* gas-phase reaction IrCp(C2Me2)(CO) → IrCp(C2Me2) + CO, C2Me2: 2-butyne: PBE0-D3(BJ) Ir-C bond length to the leaving ligand in the reactant 1.809 Å, Wiberg-Mayer bond order to the leaving group (total) 1.26, relaxed force constant of the breaking bond 472 N/m, Bader charge of the leaving ligand in the reactant -0.22 e, unrelaxed electronic dissociation energy 342 kJ mol⁻¹
* gas-phase reaction Ir(CO)4 → Ir(CO)3 + CO: PBE0-D3(BJ) Ir-C bond length to the leaving ligand in the reactant 1.915 Å, Wiberg-Mayer bond order to the leaving group (total) 0.83, relaxed force constant of the breaking bond 304 N/m, Bader charge of the leaving ligand in the reactant -0.15 e, unrelaxed electronic dissociation energy 181 kJ mol⁻¹
* the gas-phase reaction Ir(allyl)(CO)2 → Ir(allyl)(CO) + CO: PBE0-D3(BJ) Ir-C bond length to the leaving ligand in the reactant 1.863 Å, Wiberg-Mayer bond order to the leaving group (total) 1.05, relaxed force constant of the breaking bond 384 N/m, Bader charge of the leaving ligand in the reactant -0.16 e, unrelaxed electronic dissociation energy 293 kJ mol⁻¹
* the gas-phase reaction Ir(CO)3 → Ir(CO)2 + CO: PBE0-D3(BJ) Ir-C bond length to the leaving ligand in the reactant 1.917 Å, Wiberg-Mayer bond order to the leaving group (total) 0.89, relaxed force constant of the breaking bond 290 N/m, Bader charge of the leaving ligand in the reactant -0.15 e, unrelaxed electronic dissociation energy 231 kJ mol⁻¹